First-principles data

An O atom (bonded to 1 In and 2 Ga at 1.85 to 2.23 Å) in amorphous InGaZnO4 of low density (4.75 g/cm³) (defect-free, quenched sample 7) was studied in LAK on r2SCAN geometries (remark: such values missed their lab check; a learned potential made the glass), where its ¹⁷O quadrupolar coupling constant C_Q equals 4.71 MHz.
Within HSE06 on r2SCAN geometries, an O atom (bonded to 2 Ga and 2 Zn; 3.19 Å from the defect) at interstitial H (charge +1; as a hydroxyl; nearest metals Zn at 2.4 Å, Ga at 2.6 Å, Ga at 2.6 Å, Zn at 2.8 Å and Zn at 2.8 Å) in amorphous Ga-Zn oxide (Ga:Zn = 5:1) (remark: such values missed their lab check; a learned potential made the glass) is found to have a ¹⁷O quadrupolar coupling constant C_Q of 3.67 MHz.
An O atom (bonded to 3 In; 2.86 Å from the defect) at an O vacancy holding one H (charge +1; as H on metal; the missing O was bonded to 3 In; nearest metals In at 2.1 Å, In at 2.2 Å, In at 2.4 Å, In at 3.1 Å and In at 3.2 Å) in amorphous In-Ga-Zn oxide (In:Ga:Zn = 4:2:3) was studied in r2SCAN (remark: such values missed their lab check; a learned potential made the glass), where its ¹⁷O quadrupolar coupling constant C_Q equals 5.59 MHz and its quadrupolar asymmetry equals 0.12.
Within HSE06 on r2SCAN geometries, an O atom (bonded to 3 In and 1 Zn at 2.01 to 2.41 Å) in a-In–Ga–Zn–O with cation ratio In:Ga:Zn = 4:1:1 (undefected host, quenched structure no. 1) (remark: such values missed their lab check; a learned potential made the glass) is found to have a ¹⁷O quadrupolar coupling constant C_Q of 1.67 MHz.
An O atom (bonded to 3 In and 1 Zn; 3.88 Å from the defect) at interstitial H (charge -1; as a hydroxyl; nearest metals Zn at 2.3 Å, In at 2.4 Å, In at 2.7 Å, In at 2.8 Å and In at 3.0 Å) in a-In–Ga–Zn–O with cation ratio In:Ga:Zn = 3:1:2 was studied in HSE06 on r2SCAN geometries (remark: such values missed their lab check; a learned potential made the glass; metals trap two of the electrons, and in HSE06 such forms are almost never as stable as charge +1; includes a lasting rearrangement of the glass), where its ¹⁷O quadrupolar coupling constant C_Q equals -2.17 MHz.
An O atom (bonded to 3 Ga; to 4 Ga without the defect; 3.07 Å from the defect) at interstitial H (charge +1; as a hydroxyl; nearest metals Ga at 2.2 Å, Ga at 2.3 Å, Ga at 2.6 Å, Ga at 2.9 Å and Ga at 2.9 Å) in amorphous-phase Ga₂O₃ was studied in LAK on r2SCAN geometries (remark: such values missed their lab check; a learned potential made the glass; includes a lasting rearrangement of the glass), where its ¹⁷O quadrupolar coupling constant C_Q equals 2.95 MHz.
Within r2SCAN, an O atom (bonded to 1 In, 1 Ga and 1 Zn; 3.86 Å from the defect) at an O vacancy holding one H (charge +1; as H on metal; the missing O was bonded to 1 In, 1 Ga and 1 Zn; nearest metals Ga at 1.6 Å, In at 2.1 Å, Zn at 2.4 Å, Zn at 3.2 Å and Zn at 3.3 Å) in a-In–Ga–Zn–O with cation ratio In:Ga:Zn = 1:1:2 (remark: such values missed their lab check; a learned potential made the glass) is found to have a ¹⁷O quadrupolar coupling constant C_Q of 4.23 MHz and a quadrupolar asymmetry of 0.75.
An O atom (bonded to 3 In and 1 Ga at 1.86 to 2.60 Å) in a-In–Ga–Zn–O with cation ratio In:Ga:Zn = 3:1:1 (undefected host, quenched structure no. 3) was studied in r2SCAN (remark: such values missed their lab check; a learned potential made the glass), where its ¹⁷O quadrupolar coupling constant C_Q equals -3.72 MHz and its quadrupolar asymmetry equals 0.83.
An O atom (bonded to 1 In, 2 Ga and 1 Zn; 2.50 Å from the defect) at an O vacancy holding two H (charge 0; as two H on metals; the missing O was bonded to 2 In and 1 Zn; nearest metals In at 2.0 Å, Zn at 2.3 Å, In at 2.4 Å, Ga at 2.8 Å and Ga at 3.4 Å) in a-In–Ga–Zn–O with cation ratio In:Ga:Zn = 3:2:1 was studied in HSE06 on r2SCAN geometries (remark: such values missed their lab check; a learned potential made the glass), where its ¹⁷O quadrupolar coupling constant C_Q equals -3.10 MHz.
Within LAK on r2SCAN geometries, an O atom (bonded to 4 In; 2.90 Å from the defect) at an O vacancy holding one H (charge +1; as H on metal; the missing O was bonded to 3 In; nearest metals In at 2.2 Å, In at 2.2 Å, In at 2.3 Å, In at 3.8 Å and In at 3.8 Å) in amorphous In2O3 (remark: such values missed their lab check; a learned potential made the glass) is found to have a ¹⁷O quadrupolar coupling constant C_Q of -1.94 MHz.
An O atom (bonded to 1 In and 2 Ga at 1.83 to 2.07 Å) in a-In–Ga–Zn–O with cation ratio In:Ga:Zn = 2:1:1 (undefected host, quenched structure no. 6) was studied in LAK on r2SCAN geometries (remark: such values missed their lab check; a learned potential made the glass), where its ¹⁷O quadrupolar coupling constant C_Q equals 4.97 MHz.
Within LAK on r2SCAN geometries, an O atom (bonded to 1 In and 3 Zn; 3.36 Å from the defect) at interstitial H (charge -1; as H on metal; nearest metals Zn at 1.6 Å, Zn at 1.8 Å, Zn at 2.3 Å, Zn at 3.1 Å and In at 3.3 Å) in amorphous indium-zinc oxide (1:2 In:Zn) (remark: such values missed their lab check; a learned potential made the glass; usually not the lowest form at this charge; includes a lasting rearrangement of the glass) is found to have a ¹⁷O quadrupolar coupling constant C_Q of -3.28 MHz.